Calculations on a neutral Hf vacancy (VHf) in sodium gold hafnium telluride (NaAu$_3$HfTe$_4$) (space group P-43m) (36-atom cell, from the pure elements) with DFT (PBEsol) (remark: doubtful) yield a formation energy E$_f$ of 4.0 eV.
Calculations on a neutral Hf vacancy (VHf) (site 2 of 2) in hafnium tantalum selenide (Hf$_3$TaSe$_8$) (space group P-3m1) (36-atom cell, from the pure elements) with optB88-vdW (remark: doubtful: it includes the strain energy of another functional's geometry) yield a formation energy E$_f$ of 7.3 eV.
With optB88-vdW, we obtain for a neutral Mg-on-Zn antisite in Mg2Cd2ZnTe5 (space group Cm) (40-atom cell, from the pure elements) (remark: doubtful: it includes the strain energy of another functional's geometry) a formation energy E$_f$ of -1.2 eV.
With DFT (PBEsol), we obtain for a neutral Ag-on-Au antisite (site 1 of 4) in Au7Ag3 (space group P-1) (30-atom cell, Ag-rich) a formation energy E$_f$ of -0.1 eV.